Q: What does DFT (r2SCAN) give for the (01-12) face of V3Cr3Ga2 (R32, No. 155) (terminated by a half-occupied layer of Ga, with VCr beneath)?
A: The moment within spheres of topmost atoms (V) is 2.15 μB and the moment within spheres of topmost atoms (Cr) is 3.32 μB.

Q: What does hybrid DFT (HSE06) give for the (011) surface of KTb2CuS4 (Cmcm) (ending in S over K and Tb, from the bulk band edges) (remark: 4f levels left out)?
A: The electron affinity is 2.80 eV.

Task: estimate the hybrid DFT (HSE06) result for interstitial O (O_{i}) in ordered Mg0.5Zn0.5O (R-3m, No. 166).
Answer: transition level above valence band (+1/0) 0.25 eV, transition level below conduction band (+1/0) 4.22 eV, transition level above valence band (0/-2) 3.86 eV and transition level below conduction band (0/-2) 0.60 eV

Q: What does hybrid DFT (HSE06) give for F on the S site (FS) in alpha-YSF?
A: The transition level above valence band (+1/0) is 2.26 eV and the transition level below conduction band (+1/0) is 0.02 eV.

Task: estimate the r²SCAN+rVV10 result for the (0 0 1) face of Ba5P5I3 (C2/m, No. 12) (I-terminated, with Ba, P and P beneath).
Answer: tensile surface stress averaged over directions 0.0 N/m

Task: estimate the DD-RSH-CAM result for Pb substituting for Bi (PbBi) in Bi2GeO5 (Cmc2_1, No. 36).
Answer: transition level above valence band (+1/-1) 1.68 eV and transition level below conduction band (+1/-1) 3.20 eV

Q: What does hybrid DFT (HSE06) give for La on Hf's site next to Ta on Hf's site in HfO2 (Pca21)?
A: The binding energy (positive if they attract) (Fermi level at mid-gap) is 0.32 eV and the binding energy (positive if they attract) (between neutral defects) is 4.23 eV.

Q: What does DFT (r2SCAN) give for a neutral S vacancy (VS) in SnTaS2 (P6_3/mmc, No. 194) (S-rich conditions)?
A: The formation energy is 3.61 eV.

Task: estimate the DFT (r2SCAN) result for the (0 0 1) face of ZrRhGe (Pnma, No. 62) (Rh-terminated, with Ge beneath).
Answer: work function 4.38 eV

Task: estimate the hybrid DFT (HSE06) result for the (010) surface of RbHgSbSe3 (P21/c) (ending in half a plane of Hg over RbSe, from the bulk band edges).
Answer: ionization energy 4.32 eV

Q: What does r²SCAN+rVV10 with HSE06 band edges give for C substituting for P (CP) in Ca8AsP3I4 (R-3m, No. 166)?
A: The unpaired electrons (charge +1) is 2, the unpaired electrons (charge 0) is 1 and the unpaired electrons (charge -1) is 0.00.

Task: estimate the hybrid DFT (HSE06) result for the (0 1 1) face of TlCuHfS3 (Cmcm, No. 63) (Cu-terminated, with S beneath, from the bulk band edges).
Answer: ionization energy 5.66 eV

Task: estimate the DFT (r2SCAN) result for the (1 1 0) face of EuGe2 (Cmmm, No. 65) (Ge-terminated, with Eu beneath).
Answer: work function 4.41 eV

Q: What does r²SCAN with HSE06 band edges give for Ti substituting for Ta (TiTa) in M-type LuTaO4 (C2/c, No. 15)?
A: The zero phonon line (electron capture at charge 0) is 4.69 eV, the relaxation energy (electron capture at charge 0) is 1.19 eV, the mean phonon energy (electron capture at charge 0) is 53 meV, the lower bound on the Huang Rhys factor (electron capture at charge 0) is 22.4, the classical barrier to nonradiative capture (electron capture at charge 0) is 2.57 eV and the emission peak if radiative (electron capture at charge 0) is 3.50 eV.

Task: estimate the DFT (r2SCAN) result for the (0 1 0) face of CaPb2UO6 (P2_1/c, No. 14) (O-terminated, with O beneath, from the bulk band edges).
Answer: ionization energy 5.87 eV

Task: estimate the r²SCAN+U result for a neutral O vacancy (VO) in BaMn2O(PO4)2 (C2, No. 5) (2b site (0, 0.68, 0.5), under O-rich conditions).
Answer: formation energy 0.84 eV

Q: What does DFT (r2SCAN) give for interstitial Be (Be_{i}) diffusion in zinc-blende GaP (q=+2)?
A: The migration barrier (in all three dimensions) is 0.97 eV.

Task: estimate the r²SCAN+U result for the (2 1 0) face of NiHfF6 (Fm-3m, No. 225) (terminated by F (out of NiHfF4), with a half-occupied layer of F, NiHfF3 (out of NiHfF4) and 2 F beneath, from the bulk band edges).
Answer: electron affinity 3.83 eV

Task: estimate the r²SCAN+rVV10 with HSE06 band edges result for Mg substituting for La (MgLa) in KLaTe2 (R-3m, No. 166).
Answer: emission width at 300 K (electron capture at charge 0) 0.47 eV

Task: estimate the DD-RSH-CAM result for O substituting for P (OP) in o-SiP (on the 4a site, fractional coordinates 0, 0.11, 0.35).
Answer: transition level above valence band (+1/0) 0.80 eV, transition level below conduction band (+1/0) 1.17 eV, transition level above valence band (0/-1) 0.89 eV and transition level below conduction band (0/-1) 1.08 eV

Task: estimate the hybrid DFT (HSE06) result for C on Al's site next to Cl on O's site in α-Al2O3 (R-3c) (remark: C_Al–Cl_O(-4) can rearrange into a lower defect; C_Al–Cl_O(-4) has rearranged away from the named sites; C_Al–Cl_O(-4) may not be converged; C_Al–Cl_O can rearrange into a lower defect; the host may rearrange around C_Al(-3); the host may rearrange around Cl_O(-1)).
Answer: binding energy (positive if they attract) (C_Al(-3) + Cl_O(-1) → C_Al–Cl_O(-4)) 5.77 eV

Task: estimate the r²SCAN+rVV10 result for the (1 0 0) face of ordered In0.5Al0.5Cl2 (Pnma, No. 62) (Cl-terminated, with AlCl2 and In beneath, from the bulk band edges).
Answer: ionization energy 7.28 eV

Q: What does hybrid DFT (HSE06) give for the (10-10) face of LaInIrO6 (P-31c, No. 163) (terminated by In (out of InIrO2), with 2 O, IrO2 (out of InIrO2), 2 O, 2 La, 2 O and InIrO2 beneath, from the bulk band edges)?
A: The ionization energy is 6.24 eV.

Task: estimate the DFT (r2SCAN) result for the (1 0 1) face of Cu7Ag (P4/mmm, No. 123) (terminated by a half-occupied layer of Cu, with Cu, Cu, Cu and Ag beneath).
Answer: tensile surface stress averaged over directions 1.2 N/m

Task: estimate the DFT (r2SCAN) result for a random alloy of Pd0.5Rh0.5Si (Pnma, No. 62).
Answer: mixing energy -27.2 meV/atom, interaction parameter -0.218 eV per shared site, density 7.74 g/cm³ and volume above Vegard's law 0.1 %

Q: What does DFT (r2SCAN) give for the (1 0 0) face of Hf3ZrBN3 (Pm-3m, No. 221) (Hf2BN-terminated, with HfZrN2 beneath)?
A: The work function is 3.54 eV.

Task: estimate the r²SCAN with HSE06 band edges result for F substituting for O (F_{O}) in Ag2VO2(AsO4) (P-1, No. 2) (2i site at (0.17, 1.0, 0.26), under the growth conditions most favorable for the defect).
Answer: formation energy with Fermi level at valence band top (charge +1) -0.64 eV, formation energy with Fermi level at valence band top (charge 0) 1.49 eV and formation energy with Fermi level at valence band top (charge -1) 3.00 eV

Q: What does r²SCAN+rVV10 give for the (1 1 0) face of CuC2N3 (Cmcm, No. 63) (N-terminated, with 2 C beneath)?
A: The surface energy is 0.18 J/m2.

Task: estimate the r²SCAN+rVV10 with HSE06 band edges result for a S vacancy (VS) in Ag2HgGeTeS3 (Cm, No. 8) (4b site (0.35, 0.28, 0.23), under growth conditions most favorable to the defect) (remark: further charges may be stable).
Answer: formation energy with Fermi level in mid gap 1.25 eV

Task: estimate the DFT (r2SCAN) result for the (101) surface of EuCu4Al8 (I4/mmm) (ending in half a plane of Al over Al and Cu2Al2).
Answer: work function 4.33 eV

Q: What does r²SCAN+U give for the (1 0 0) face of MoSi2O6 (C2/c, No. 15) (O-terminated, with Mo beneath, from the bulk band edges)?
A: The electron affinity is 4.38 eV.

Q: What does DFT (r2SCAN) give for the (1 1 0) face of Ca3Ga2Si3O12 garnet (terminated by a half-occupied layer of Ga2O2, with O, 2 O, CaSi, 2 O, CaSi, 2 O, CaSi, 2 O, O, Ga2O2 and O beneath, from the bulk band edges)?
A: The electron affinity is 1.98 eV.